Calculated properties

Q: What does r²SCAN+rVV10 give for one Ca atom on suspended single-layer 1T-TiS2 with a closest-spaced pair of V_S, one per face (at its adsorption site) (remark: the spin state depends on the k-mesh)?
A: The site-projected moment of Ca (Hirshfeld scheme) is 0.01 μ_B and the net spin moment is 4 μ_B.